Computed values

We ran ωB97X-D3(BJ) on gaseous SiF4(PMe3) (name: tetrafluoro(trimethylphosphine)silicon) and found that its largest F–Si–P bond angle is 180 °.

When an O atom (in Cl2HHfO; bonded to H and Hf, and to Zr of the surface) of the adsorbed product of the step O-HfCl3* + H2O → O-HfCl2(OH)* + HCl (earlier: HfCl4 binds at O-H and loses Cl as HCl) on hydroxylated monoclinic ZrO2(-111), with 4.5 bridging OH per nm² (coverage 0.75 per nm²) is calculated with r²SCAN ΔSCF on r²SCAN+rVV10 geometries (remark: not checked against measurements; the product may have lower forms), the O 1s XPS peak shift in binding energy, referenced to O with 2 bonded H neighbours in H₂O vapour is -3.95 eV, the O 1s CLS in the initial-state approximation, relative to O bonded to 2 H in an isolated H₂O molecule is -0.56 eV and the O 1s core-level shift minus its initial-state part, relative to O bonded to 2 H in gas-phase H₂O is -3.39 eV.